2H-aluminum nitride, Y-Si pair (Y(Al)–Si(Al)), charge 0, spin 1/2, about C1 symmetry, nucleus: N with 1 Si at 1.82 Å and 3 Al at 1.90 to 1.93 Å, 1.82 Å from the atom with the most spin / PBEsol on HSE06 geometries / isotropic part of the nitrogen-14 hyperfine tensor: 37.5 MHz / nitrogen-14 anisotropic hyperfine parameter (A∥ − a)/2: 1.35 MHz / ¹⁴N quadrupole coupling constant e²qQ/h: 1.02 MHz / net spin within the atom's Voronoi cell: 0.056 electrons
h-boron nitride (P63/mmc), vacancy-C pair (V(N)–C(B)), at the measured lattice, charge -1, spin 1/2, about C1 symmetry, nucleus: N with 2 B at 1.47 to 1.56 Å and 1 C at 1.60 Å, 1.6 Å from the atom with the most spin / PBEsol on HSE06 geometries (remark: this charge is never the stable one) / isotropic part of the nitrogen-14 hyperfine tensor: -2.61 MHz / nitrogen-14 anisotropic hyperfine parameter (A∥ − a)/2: 3.55 MHz / ¹⁴N quadrupole coupling constant e²qQ/h: 3.13 MHz / net spin within the atom's Voronoi cell: 0.058 electrons